{"compound": "monoclinic CsHTe3", "space_group": "#4", "method": "DFT-PBEsol", "remark": "doubtful", "mean electronic relative permittivity": 8.246, "long-wavelength refractive index (mean over directions)": 2.872}
{"compound": "YAgS2", "space_group": "P3m1", "method": "DFT (LDA)", "mean electronic relative permittivity": 7.276, "long-wavelength refractive index (mean over directions)": 2.697, "birefringence (extraordinary less ordinary index)": 0.006}
{"compound": "monoclinic BeMgSe2", "space_group": "#5", "method": "DFT-r2SCAN", "mean electronic relative permittivity": 4.924, "long-wavelength refractive index (mean over directions)": 2.219}
{"compound": "monoclinic Cs2SrZn2SeS3", "space_group": "#8", "method": "DFT-PBEsol", "mean electronic relative permittivity": 4.790, "long-wavelength refractive index (mean over directions)": 2.189}